DFT-LDA predicts that TiVSnS6 (R3) has a density of states within about 0.2 eV of the Fermi energy of 0.300 states/eV per atom.